Simulation summary

compound & case & functional & minimum Bi–O_ligand bond length [Å] & longest bond length from Bi to the ligand's O [Å] & r_min(Bi–O_water) [Å] & longest Bi–O(aqua) distance [Å] \\
\hline
[Bi(HO2)2(H2O)4]⁺ dissolved in water & roughly octahedral, singlet, ligand bound by 2 O, protonated at O ×2; ligand, in any protonation state: peroxide & B3LYP-D4/C-PCM with no outer waters & 2.215 & 2.221 & 2.463 & 2.686 \\